First-principles data

When the (11-20) surface of SrIrCuZn (R3m) (4.3 Å film) is calculated with r2SCAN meta-GGA, the mean nearest-neighbor separation is 2.546 Å, the separation of the film's two opposite outermost atomic planes is 2.525 Å and the shortest interatomic distance is 2.422 Å. We ran r2SCAN meta-GGA on the (110) surface of MgSc4Al5 (P4/mmm) (4.5 Å film) and found that its mean nearest-neighbor separation is 2.853 Å, its separation of the film's two opposite outermost atomic planes is 3.737 Å and its shortest interatomic distance is 2.807 Å. We ran GGA-PBEsol on a (101)-oriented slab of Pt$_{4}$AgCu$_{5}$ (about 8 Å thick ({501} on the underlying tetragonal axes), with Ni for the outermost Cu) and found that its mean nearest-neighbor separation is 2.513 Å, its thickness d from the bottommost to the topmost atom is 7.601 Å and its distance from a substituted site to the nearest host atom in the film is 2.369 Å. We ran r2SCAN meta-GGA on the (10$\bar{1}$0) facet of Y$_{2}$Ir$_{3}$Ga (#194) (14.2 Å film) and found that its mean nearest-neighbor separation is 2.686 Å, its separation of the film's two opposite outermost atomic planes is 12.85 Å and its shortest interatomic distance is 2.518 Å. When the (11-20) surface of Hf3ZrC2Sn2 (P3m1) (5.0 Å film) is calculated with r2SCAN meta-GGA, the mean nearest-neighbor separation is 2.368 Å, the separation of the film's two opposite outermost atomic planes is 3.312 Å and the shortest interatomic distance is 2.127 Å. When the (111) face of dicesium cerium hexachloride (Cs2CeCl6) (Fm-3m) (6.1 Å thick) is calculated with HSE06 hybrid DFT, the mean nearest-neighbor separation is 2.834 Å, the separation of the film's two opposite outermost atomic planes is 2.940 Å and the shortest interatomic distance is 2.610 Å. When the (100) surface of Rh8Pt (I4/mmm) (8.1 Å film) is calculated with r2SCAN meta-GGA, the mean nearest-neighbor separation is 2.580 Å, the separation of the film's two opposite outermost atomic planes is 6.483 Å and the shortest interatomic distance is 2.531 Å. When the (101) facet of Sr$_{5}$Mg$_{4}$Zn (#123) (15.9 Å film) is calculated with GGA-PBEsol, the mean nearest-neighbor separation is 3.395 Å, the separation of the film's two opposite outermost atomic planes is 15.42 Å and the shortest interatomic distance is 3.119 Å. When the (001) facet of VP$_{4}$ (#12) (19.5 Å film) is calculated with r2SCAN meta-GGA, the mean nearest-neighbor separation is 2.210 Å, the separation of the film's two opposite outermost atomic planes is 18.02 Å and the shortest interatomic distance is 2.074 Å. We ran r2SCAN meta-GGA on the (110) facet of Au$_{8}$Ge (#139) (18.5 Å film) and found that its mean nearest-neighbor separation is 2.817 Å, its separation of the film's two opposite outermost atomic planes is 16.65 Å and its shortest interatomic distance is 2.664 Å. We ran GGA-PBEsol on a (100) film of Ti2PtNi2 (about 10 Å thick (on the ordered crystal's own axes), with Pd for the outermost Ni) and found that its mean nearest-neighbor separation is 2.461 Å, its thickness d from the bottommost to the topmost atom is 8.910 Å and its distance from a substituted site to the nearest host atom in the film is 2.525 Å. When the (11$\bar{2}$0) facet of MgTi$_{2}$C (#160) (7.7 Å film) is calculated with r2SCAN meta-GGA, the mean nearest-neighbor separation is 2.282 Å, the separation of the film's two opposite outermost atomic planes is 6.070 Å and the shortest interatomic distance is 1.965 Å. When the (110) facet of YHfIr$_{2}$ (#123) (9.1 Å film) is calculated with r2SCAN meta-GGA, the mean nearest-neighbor separation is 2.773 Å, the separation of the film's two opposite outermost atomic planes is 7.448 Å and the shortest interatomic distance is 2.638 Å. We ran GGA-PBEsol on a (001)-oriented slab of Au$_{3}$Ag$_{6}$In$_{2}$ (about 10 Å thick (on the ordered crystal's own axes), with Co for the outermost Ag) and found that its mean nearest-neighbor separation is 2.607 Å, its thickness d from the bottommost to the topmost atom is 7.791 Å and its distance from a substituted site to the nearest host atom in the film is 2.544 Å. We ran r2SCAN+rVV10 on a sheet of CoRe2O8 (P-3m1) (1 layer) and found that its mean nearest-neighbor separation is 1.758 Å, its thickness d from the bottommost to the topmost atom is 6.886 Å and its lattice parameter along the a axis is 5.691 Å. When the (010) facet of Nb$_{8}$Fe (#69) (9.7 Å film) is calculated with r2SCAN meta-GGA, the mean nearest-neighbor separation is 2.600 Å, the separation of the film's two opposite outermost atomic planes is 8.223 Å and the shortest interatomic distance is 2.375 Å. When the (100) facet of Cu$_{3}$Ge (#139) (14.7 Å film) is calculated with r2SCAN meta-GGA, the mean nearest-neighbor separation is 2.535 Å, the separation of the film's two opposite outermost atomic planes is 13.04 Å and the shortest interatomic distance is 2.470 Å. When a (11$\bar{2}$0)-oriented slab of InAl$_{2}$NAs$_{2}$ (about 8 Å thick (on the ordered crystal's own axes), with P for the outermost As) is calculated with GGA-PBEsol, the mean nearest-neighbor separation is 2.151 Å, the thickness d from the bottommost to the topmost atom is 6.354 Å and the distance from a substituted site to the nearest host atom in the film is 2.336 Å. We ran r2SCAN meta-GGA on the (100) facet of FeSb$_{2}$O$_{6}$ (#136) (7.0 Å film) and found that its mean nearest-neighbor separation is 1.959 Å, its separation of the film's two opposite outermost atomic planes is 6.631 Å and its shortest interatomic distance is 1.896 Å. We ran HSE06 hybrid DFT on the (001) facet of KAsF$_{6}$ (#12) (12.6 Å film) and found that its mean nearest-neighbor separation is 1.872 Å, its separation of the film's two opposite outermost atomic planes is 10.83 Å and its shortest interatomic distance is 1.727 Å. We ran r2SCAN meta-GGA on the (11$\bar{2}$0) facet of Co$_{2}$PtNiCu$_{4}$ (#156) (6.4 Å film) and found that its mean nearest-neighbor separation is 2.417 Å, its separation of the film's two opposite outermost atomic planes is 5.502 Å and its shortest interatomic distance is 2.286 Å. We ran r2SCAN meta-GGA on the (101) facet of Nb$_{4}$BSi (#124) (5.7 Å film) and found that its mean nearest-neighbor separation is 2.369 Å, its separation of the film's two opposite outermost atomic planes is 4.303 Å and its shortest interatomic distance is 2.129 Å. We ran r2SCAN meta-GGA on the (11$\bar{2}$0) facet of Ag$_{2}$AuIn (#156) (7.5 Å film) and found that its mean nearest-neighbor separation is 2.811 Å, its separation of the film's two opposite outermost atomic planes is 6.952 Å and its shortest interatomic distance is 2.774 Å. We ran r2SCAN meta-GGA on the (010) surface of Nb2Co3Ag (Ama2) (4.1 Å film) and found that its mean nearest-neighbor separation is 2.427 Å, its separation of the film's two opposite outermost atomic planes is 2.608 Å and its shortest interatomic distance is 2.312 Å. We ran GGA-PBEsol on the (10-10) surface of AgGa3Al (P63mc) (10.2 Å film) and found that its mean nearest-neighbor separation is 2.715 Å, its separation of the film's two opposite outermost atomic planes is 9.177 Å and its shortest interatomic distance is 2.640 Å. We ran r2SCAN meta-GGA on the (010) facet of CdZn$_{4}$S$_{3}$Te$_{2}$ (#44) (8.1 Å film) and found that its mean nearest-neighbor separation is 2.390 Å, its separation of the film's two opposite outermost atomic planes is 7.362 Å and its shortest interatomic distance is 2.272 Å. We ran r2SCAN meta-GGA on the (010) facet of Pd$_{13}$Sn$_{2}$ (#2) (11.9 Å film) and found that its mean nearest-neighbor separation is 2.731 Å, its separation of the film's two opposite outermost atomic planes is 10.54 Å and its shortest interatomic distance is 2.690 Å. When the (001) surface of MgTbNi (Cmcm) (3.9 Å film) is calculated with GGA-PBEsol, the mean nearest-neighbor separation is 2.508 Å, the separation of the film's two opposite outermost atomic planes is 2.080 Å and the shortest interatomic distance is 2.388 Å. When the (100) facet of WCo$_{2}$Pt (#119) (9.1 Å film) is calculated with r2SCAN meta-GGA, the mean nearest-neighbor separation is 2.583 Å, the separation of the film's two opposite outermost atomic planes is 7.569 Å and the shortest interatomic distance is 2.535 Å. We ran r2SCAN meta-GGA on the (11-20) surface of Sc4GaC2Sb (P-6m2) (6.6 Å film) and found that its mean nearest-neighbor separation is 2.288 Å, its separation of the film's two opposite outermost atomic planes is 5.861 Å and its shortest interatomic distance is 2.102 Å. When the (100) facet of LaPtGe$_{3}$ (#107) (9.0 Å film) is calculated with r2SCAN meta-GGA, the mean nearest-neighbor separation is 2.606 Å, the separation of the film's two opposite outermost atomic planes is 7.095 Å and the shortest interatomic distance is 2.391 Å. When the (010) facet of Ba$_{2}$Au$_{2}$Sn (#71) (6.4 Å film) is calculated with r2SCAN meta-GGA, the mean nearest-neighbor separation is 2.997 Å, the separation of the film's two opposite outermost atomic planes is 6.061 Å and the shortest interatomic distance is 2.725 Å.